Simulation summary

compound	symmetry	case	functional	remark	result
1T-hafnium(IV) sulfide	-	Ta on the Hf site	hybrid DFT (HSE06)	-	ε(+/0) − Ev 1.49 eV; Ec − ε(+/0) 0.39 eV; ε(0/-) − Ev 1.87 eV; Ec − ε(0/-) 0.01 eV
Ba2O6PtZr	Fm-3m	O interstitial	r²SCAN with HSE06 band edges	further charges may be stable	ε(0/-) − Ev 2.46 eV; Ec − ε(0/-) 0.85 eV; ε(-/2-) − Ev 2.65 eV; Ec − ε(-/2-) 0.66 eV
CuS3ScSr	Cmcm	Fe on the Sc site	hybrid DFT (HSE06)	-	ε(0/-) − Ev 0.38 eV; Ec − ε(0/-) 1.50 eV
Al2Cu2S3Se	C2	F on the Se site	hybrid DFT (HSE06)	-	ε(+/-) − Ev 2.06 eV; Ec − ε(+/-) 0.79 eV
Ga2S2Te	I41md	Te vacancy	hybrid DFT (HSE06)	further charges may be stable	ε(2+/0) − Ev 0.38 eV; Ec − ε(2+/0) 2.64 eV; ε(0/-) − Ev 1.87 eV; Ec − ε(0/-) 1.15 eV; ε(-/2-) − Ev 2.12 eV; Ec − ε(-/2-) 0.90 eV
CaTiSiO5	C2/c	Ti vacancy	r²SCAN with HSE06 band edges	-	ε(4+/3+) − Ev 1.10 eV; Ec − ε(4+/3+) 3.59 eV; ε(3+/2+) − Ev 1.45 eV; Ec − ε(3+/2+) 3.24 eV; ε(2+/+) − Ev 1.45 eV; Ec − ε(2+/+) 3.24 eV
Cu2HgS2SiTe2	C2	F on the Te site	r²SCAN with HSE06 band edges	further charges may be stable	ε(+/-) − Ev 0.66 eV; Ec − ε(+/-) 0.35 eV
BaTa2O6	P-31m	interstitial Ba	hybrid DFT (HSE06)	further charges may be stable	ε(2+/+) − Ev 4.97 eV; Ec − ε(2+/+) 0.96 eV; ε(+/0) − Ev 5.04 eV; Ec − ε(+/0) 0.89 eV
Hf2(CN2)N2	P-3m1	N vacancy, site 2d at 1/3 2/3 0.61	DD-RSH-CAM	further charges may be stable	ε(-/3-) − Ev 3.74 eV; Ec − ε(-/3-) 0.25 eV
Cd2HgSeTe2	Cmc21	Li on the Hg site	DD-RSH-CAM	-	ε(0/-) − Ev 0.03 eV; Ec − ε(0/-) 1.32 eV
orthorhombic calcium metastannate	-	Sn interstitial	r²SCAN with HSE06 band edges	further charges may be stable	ε(4+/2+) − Ev 2.33 eV; Ec − ε(4+/2+) 1.85 eV; ε(2+/+) − Ev 4.10 eV; Ec − ε(2+/+) 0.09 eV; ε(+/0) − Ev 4.16 eV; Ec − ε(+/0) 0.02 eV
wurtzite-derived N4WZn3	-	N interstitial	DD-RSH-CAM	further charges may be stable	ε(3+/2+) − Ev 0.50 eV; Ec − ε(3+/2+) 3.71 eV; ε(2+/+) − Ev 0.66 eV; Ec − ε(2+/+) 3.55 eV; ε(+/0) − Ev 1.65 eV; Ec − ε(+/0) 2.56 eV